Computed values

compound, system, method, remark, result
MAX-phase GaV2C, r2SCAN-optimized geometry, hybrid DFT (HSE06), -, average Fermi velocity 4.77 ×10⁵ m/s
gas-phase dissociative ionization e⁻ + Ti(NMe2)2(OH)2 → Ti(NMe2)2(OH) + OH⁺ + 2 e⁻, -, B2GP-PLYP-D3(BJ)//ωB97X-D3(BJ), not checked against measurements, 0 K thermochemical limit for the reaction 17.87 eV